Zn3Se2Te (Imm2) by SevenNet-l3i5+D3(BJ) (machine-learned potential) (remark: without LO-TO splitting) => highest Γ-point phonon frequency 217 cm^-1
Hf3TaNi2 intermetallic (Fmm2) by SevenNet-0 (machine-learned potential) (remark: without LO-TO splitting) => highest Γ-point phonon frequency 206 cm^-1
sodium barium iridium hydride NaBaIrH6 (F-43m) by DFT (PBEsol) (remark: without LO-TO splitting) => highest Γ-point phonon frequency 2014 cm^-1
Mg2Cd5STe6 (R3m), -1.2% biaxial strain in the (0001) plane by PET-MAD-S 1.6 (machine-learned potential) (remark: without LO-TO splitting) => highest Γ-point phonon frequency 360 cm^-1
Ge7Si3 (R3m) by MACE-MPA-0 (machine-learned potential) (remark: without LO-TO splitting) => highest Γ-point phonon frequency 388 cm^-1
calcium magnesium telluride Ca4MgTe5 (R-3m) by PET-OMAD-S (machine-learned potential) (remark: without LO-TO splitting) => highest Γ-point phonon frequency 245 cm^-1
Ga2Al3PSb4 (R3m), under +4.5% shear between [0001] and [11-20] by DFT (r2SCAN) (remark: without LO-TO splitting) => highest Γ-point phonon frequency 419 cm^-1
Sr2AuO2F (R-3m) by PET-OMAD-S (machine-learned potential) (remark: without LO-TO splitting) => highest Γ-point phonon frequency 588 cm^-1